Calculated properties

amorphous HfO2 with 6.7 OH per 100 Å² of surface, reaction [C11H19O2]* + HfCp(NMe2)3 → NMe2* + [C11H19O2]Hf(C5H5)(NMe2)2* (HfCp(NMe2)3 = (cyclopentadienyl)tris(dimethylamido)hafnium) at a full inhibitor layer of 2,2,6,6-tetramethyl-3,5-heptanedione (enol) (bound by Hthd + OH* → C11H19O2* + H2O; 1.7 per nm²), 10 Pa gas pressure, 1.19 nm² cell by transition-state theory on HSE06-D3(BJ)//r2SCAN+rVV10 (remark: not checked against measurements; from a constrained structure, not a true saddle; one patch of a glass that a learned potential made; the final products' energy is unknown; with estimated vibrations) => log10 of the net rate per site in s⁻¹, ignoring competing reactions (150 °C) -55.0, log10 of the net rate per site in s⁻¹, ignoring competing reactions (250 °C) -45.8, log10 of the net rate per site in s⁻¹, ignoring competing reactions (350 °C) -39.6
amorphous Si3N4 with 4.3×10¹⁴ cm⁻² NH2 and 4.3×10¹⁴ cm⁻² NH, reaction N-H* + MoO2Cl2 → N-MoO2Cl* + HCl at a full inhibitor layer of dichlorodimethylsilane (bound by SiMe2Cl2 + H* → SiC2H6Cl* + HCl; 2.6 per nm²), less one molecule per cell,, 10 Pa gas pressure, 1.16 nm² cell by transition-state theory on optB88-vdW//r2SCAN+rVV10 (remark: not checked against measurements; from a constrained structure, not a true saddle; its edge-sharing tetrahedra may be unusually reactive; one patch of a glass that a learned potential made; the products lie above the transition state; the slab has a lower form; with estimated vibrations) => log10 of the net rate per site in s⁻¹, ignoring competing reactions (250 °C) 1.2, log10 of the net rate per site in s⁻¹, ignoring competing reactions (400 °C) 1.3, log10 of the net rate per site in s⁻¹, ignoring competing reactions (550 °C) 1.3
amorphous TiO2 with 4.1 OH per 100 Å² of surface, reaction [C5H7O2]* + HfCl4 → Cl* + [C5H7O2]HfCl3* at a full inhibitor layer of acetylacetone (enol) (bound by Hacac + OH* → C5H7O2* + H2O; 2.0 per nm²), less one molecule per cell,, 10 Pa gas pressure, 1.46 nm² cell by transition-state theory on r2SCAN+rVV10 (remark: not checked against measurements; from a constrained structure, not a true saddle; one patch of a glass that a learned potential made; the product can fall back, so it assumes a further step that takes 1 s; with estimated vibrations) => log10 of the net rate per site in s⁻¹, ignoring competing reactions (150 °C) -5.9, log10 of the net rate per site in s⁻¹, ignoring competing reactions (250 °C) -4.7, log10 of the net rate per site in s⁻¹, ignoring competing reactions (350 °C) -4.4
pristine Ru(0001), reaction HfCp(NMe2)3 → C11H22HfN3* + H* (by C-H scission; HfCp(NMe2)3 = (cyclopentadienyl)tris(dimethylamido)hafnium) at a full inhibitor layer of trimethoxy(propyl)silane (bound by Si(nPr)(OMe)3 → SiC6H15O3* + ½ H2; 1.9 per nm²), 10 Pa gas pressure, 1.57 nm² cell by transition-state theory on r2SCAN+rVV10 (remark: not checked against measurements; an unconfirmed saddle; assumes that the H is carried off; the inhibitors move aside, over an unknown barrier; with estimated vibrations) => log10 of the net rate per site in s⁻¹, ignoring competing reactions (150 °C) -16.6, log10 of the net rate per site in s⁻¹, ignoring competing reactions (250 °C) -14.8, log10 of the net rate per site in s⁻¹, ignoring competing reactions (350 °C) -13.5
methylated amorphous SiO2 (a model of SiOCH), with 2.8 Si-CH3 and 1.4 OH per nm², reaction Mo(cht)(CO)3 → Mo(cht)(CO)2* + CO (Mo(cht)(CO)3 = tricarbonyl(cycloheptatriene)molybdenum), 1.45 nm² cell, gas at 10 Pa by transition-state theory on optB88-vdW//r2SCAN+rVV10 (remark: r2SCAN+rVV10 missed its lab check on sticking probabilities; one patch of a glass that a learned potential made; the slab may have a lower form; with estimated vibrations) => log10 of the net rate per site in s⁻¹, ignoring competing reactions (150 °C) -11.1, log10 of the net rate per site in s⁻¹, ignoring competing reactions (250 °C) -9.3, log10 of the net rate per site in s⁻¹, ignoring competing reactions (350 °C) -8.0, log10 of the net rate per site in s⁻¹, ignoring competing reactions (450 °C) -7.0
pristine Mo(110), reaction [CH3S]* + Mo(CO)6 → [CH3S]Mo(CO)5* + CO at a full inhibitor layer of methanethiol (bound by MeSH → CH3S* + ½ H2; 7.8 per nm²), 10 Pa gas pressure, 1.54 nm² cell by transition-state theory on optB88-vdW//r2SCAN+rVV10 (remark: not checked against measurements; a product has no bond to the surface, and might desorb; from a constrained structure, not a true saddle; with estimated vibrations) => log10 of the net rate per site in s⁻¹, ignoring competing reactions (150 °C) -20.8, log10 of the net rate per site in s⁻¹, ignoring competing reactions (250 °C) -17.5, log10 of the net rate per site in s⁻¹, ignoring competing reactions (350 °C) -15.3
Cu(100), with half a layer of Cl in fourfold hollows (c(2×2)), reaction H2 → H* + H* (on the surface's metal atoms), 1.01 nm² cell, gas at 10 Pa by transition-state theory on rev-vdW-DF2//r2SCAN+rVV10 (remark: r2SCAN+rVV10 missed its lab check on barriers; assumes that the H is carried off; with estimated vibrations) => log10 of the net rate per site in s⁻¹, ignoring competing reactions (150 °C) -16.4, log10 of the net rate per site in s⁻¹, ignoring competing reactions (250 °C) -12.8, log10 of the net rate per site in s⁻¹, ignoring competing reactions (350 °C) -10.3, log10 of the net rate per site in s⁻¹, ignoring competing reactions (450 °C) -8.5
clean (100)-oriented TiN surface, reaction MoCl5 → MoCl5* (between the inhibitors) at a full inhibitor layer of methanethiol (bound by MeSH → CH3S* + ½ H2; 6.2 per nm²), 10 Pa gas pressure, 1.78 nm² cell by transition-state theory on optB88-vdW//r2SCAN+rVV10 (remark: not checked against measurements; from a constrained structure, not a true saddle; its electronic state is in doubt; the adsorbed precursor is ionized, so this holds only at about one per cell; the product can fall back, so it assumes a further step that takes 1 s; the top may be a constrained point on the way into the layer; with estimated vibrations) => log10 of the net rate per site in s⁻¹, ignoring competing reactions (250 °C) 3.9, log10 of the net rate per site in s⁻¹, ignoring competing reactions (400 °C) 0.0, log10 of the net rate per site in s⁻¹, ignoring competing reactions (550 °C) -2.7